{"formula": "SiO₂(101) (α-cristobalite, 4.9 single silanols/nm²)", "case": "reaction Ga-O-H* + Sn(NMe2)4 → Ga-O-Sn(NMe2)3* + HNMe2 (next cycle's ligand exchange; following O-H* + GaMe3 → O-GaMe2* + CH4 and then O-GaMe2* + H2O → O-GaMe(OH)* + CH4 and then O-GaMe(OH)* + H2O → O-Ga(OH)2* + CH4; the grafted Ga is bonded to one O and one OH of the surface), slab area 1.63 nm² per cell", "xc": "r²SCAN+rVV10", "remark": "this method missed its lab check on barriers; a barrierless path may exist; a lower path may exist; the starting surface has a lower form", "activation energy from the adsorbed state [eV]": 0.40, "TS energy relative to isolated reactants [eV]": -1.63, "reverse barrier height measured from the adsorbed product state [eV]": 1.09, "maximum rise in energy from any state to a later one on the full reaction and desorption profile [eV]": 1.27}
{"formula": "Si(100)-(2×1), with one F on each dimer atom", "case": "etch step (*Si)2(*SiF)SiF + Br(g) → (*Si)2SiBrF + *SiF• (Br• breaking the Si-Si dimer bond), 1.18 nm² cell", "xc": "r²SCAN+rVV10", "remark": "this method missed its lab check on barriers; no saddle was found; semilocal DFT tends to lower or remove radicals' barriers", "activation barrier relative to the initial state [eV]": 0.00}
{"formula": "Ge(111), with one H on each top Ge atom", "case": "etch step (*Ge)SiBr3 + H2O(g) → *GeH + SiBr3(OH)(g) (H2O breaking the last Si-Ge back bond), 1.25 nm² cell", "xc": "HSE06-D3(BJ)//r²SCAN+rVV10 with a ωB97M-V cluster correction", "remark": "r2SCAN+rVV10 missed its lab check on barriers", "activation energy from the adsorbed state [eV]": 1.86, "TS energy relative to isolated reactants [eV]": 1.66, "activation energy of the reverse reaction starting from the adsorbed products [eV]": 2.30, "largest forward energy span between any two states of the reaction profile, including desorption [eV]": 1.86}
{"formula": "amorphous Si₃N₄ substrate covered with NH₂ at 4.3 per nm² and NH at 4.3 per nm²", "case": "etch step (*N)2SiF2 + HF(g) → (*N)SiF3 + *NH (HF breaking the Si-N back bond; once the site has reacted with 1 HF), at the Si atom initially bonded to two F (1.59, 1.61 Å) and two N (1.73, 1.75 Å), 1.73 Å bond cleaved, 1.16 nm² surface cell", "xc": "r²SCAN+rVV10", "remark": "this method missed its lab check on barriers; a proton is already shared or passed in the adsorbed state; its edge-sharing tetrahedra may be unusually reactive; one patch of a glass that a learned potential made; one site of one small amorphous model; the surface is metastable, as it has a lower form", "activation energy from the adsorbed state [eV]": 1.48}